Simulation summary

When Ga₂In₄Sb₃As₃ (P4̄m2, tetragonal) is calculated with PBEsol+D3(BJ) (remark: doubtful: it includes the strain energy of another functional's geometry), the heat of formation is 0.0 eV/atom. When Ca3P2 (phase not stated) is measured, the formation enthalpy is -506.3 kJ/mol (298 K). We ran GGA-PBEsol on calcium phosphide (Ca₃P₂) (P6₃/mmc, hexagonal) (remark: doubtful: two programs disagree under PBEsol) and found that its heat of formation is -1.0 eV/atom.